isolated slab with 7 metal-atom layers built from bulk ferroelectric Pca21 HfO$_2$ in the (110) orientation, polar axis c, bare / one-shot HSE06 on r²SCAN+rVV10 orbitals and geometries (remark: this method missed its lab check; the k-mesh can miss a band edge) / ionisation energy (from the bulk band edge, face with the higher vacuum level) 7.12 eV / ionisation energy (from the bulk band edge, face with the lower vacuum level) 7.00 eV